Computed values

## HfNb2TiC4 in C2/m
DFT-r2SCAN results
shortest Ti nearest-neighbour distance: 2.223 Å
first-shell Ti bond distance (max.): 2.227 Å